La2InGe (Amm2), (010) surface, 4.6 Å film / r2SCAN (remark: doubtful) / density of states within about 0.2 eV of the Fermi level: 1.027 states/eV per atom
Sn2ZrS4Se2 (C2/m, monoclinic), two-dimensional structure, thickness 1 layer / r2SCAN+rVV10 / cleavage energy: 0.27 J/m2
AlCo7 (Fm-3m, cubic), neutral interstitial B, 32-atom simulation cell, Al-rich chemical potentials / PBEsol / defect formation energy: 0.47 eV
Hf2RuGe2 (P4/mbm) / r2SCAN / calculated band gap: 0.00 eV
CV2 (P-3m1), P substituting for C, 1 in 9 / r2SCAN / lattice constant a: 2.919 Å / lattice constant c: 4.522 Å / mean distance from the doped site to its 6 nearest neighbours: 2.185 Å / change in volume per atom: 3.454 %
Ga2In2PSb3 (Amm2, orthorhombic) / MACE-MPA-0 (machine-learned potential) / shear modulus (Hill average): 21.82 GPa / Young's modulus (Hill average): 56.65 GPa / Poisson's ratio (Hill average): 0.298 / Vickers hardness (empirical estimate): 3.295 GPa / longitudinal speed of sound in a polycrystal: 3.816 km/s / transverse speed of sound in a polycrystal: 2.047 km/s
La4GeSb (P21/m), (001) surface, 8.6 Å film / HSEsol (remark: doubtful: it includes the strain energy of another functional's geometry) / surface energy: 0.98 J/m2
chalcopyrite SnZnP2 (I-42d, tetragonal), Mo dopant on a Sn site, site fraction 1/10 / GW (G0W0 from r2SCAN) / calculated widest gap near the Fermi level: 1.063 eV / calculated gap between filled and empty levels: 1.063 eV; vs measured: undoped SnZnP2 (chalcopyrite, I-42d): band gap = 1.45 eV